Simulation summary

r2SCAN meta-GGA run on Zr2BaSi8N14 [No. 156] finished: ΔEf = -1.36 eV/atom
r2SCAN+rVV10 run on Ta3GaCd2Tl2O14 [No. 12] finished: ρ = 9.01 g/cc, energy relative to the most stable decomposition products = 23 meV/atom, cohesive energy = 5.61 eV/atom
r2SCAN meta-GGA run on W2CuLa6O13Cl5(1-10) surface [No. 2] (remark: on (1−10), next to La and O) finished: kinetic barrier to dissociative adsorption of H2 gas with the r2SCAN meta-GGA = 0.16 eV, energy barrier for H2 dissociation from the molecularly adsorbed state (r²SCAN) = 0.29 eV, r2SCAN transition-state energy for H2 dissociation = 0.16 eV, r2SCAN final-state (FS) energy of H2 split into neighbouring adsorbates = 0.10 eV
r2SCAN meta-GGA run on Ca4Bi2O (calcium bismuth oxide) [No. 122] finished: volume per atom = 35.5 Å^3/atom
r2SCAN meta-GGA run on Sc2ZrGe3 (scandium zirconium germanide) [No. 62] finished: modulus of elasticity in shear = 65 GPa, Young's modulus of elasticity = 163 GPa
r2SCAN meta-GGA run on MnCo6Ni6B (manganese cobalt nickel boride) [No. 148], (10-10) face finished: electron work function = 4.49 eV
r2SCAN meta-GGA run on ZnTiSiO5 [Cc] finished: ρ = 4.90 g/cc, energy relative to the most stable decomposition products = 113 meV/atom, cohesive energy = 5.82 eV/atom
r2SCAN+rVV10 run on TaCu3Te2Se2(111) surface [No. 216] (remark: may be polar) finished: E_surf = 0.79 J/m^2
HSE06 hybrid DFT run on TaZrBaNaO6 [No. 129] finished: calculated smallest direct band-gap energy Eg,dir = 4.32 eV
RPBE run on Au4AlS4 [I-42m] (remark: on (001)) finished: zero-charge potential calculated with the RPBE functional = 0.59 V, RPBE electric double-layer capacitance = 12.1 μF/cm²
r2SCAN+D4 run on r-BN [R3m], (0001) surface finished: E_surf = 0.17 J/m^2
r2SCAN meta-GGA run on BiAl8Zn8As7S8(01-18) surface [No. 160] finished: E_surf = 0.64 J/m^2
r2SCAN+rVV10 run on Mg2Ca7Sb2Te6 [No. 166] finished: volume per atom = 31.4 Å^3/atom
r2SCAN meta-GGA run on CaHgO2 (calcium mercury oxide) [No. 194] finished: modulus of elasticity in shear = 17 GPa, Young's modulus of elasticity = 47 GPa
r2SCAN meta-GGA run on BeB2C2 [No. 59] finished: total magnetic moment per atom = 0.00 Bohr magnetons per atom
r2SCAN meta-GGA run on Be2P2O7 (beryllium pyrophosphate) [No. 62] finished: modulus of elasticity in shear = 49 GPa, Young's modulus of elasticity = 117 GPa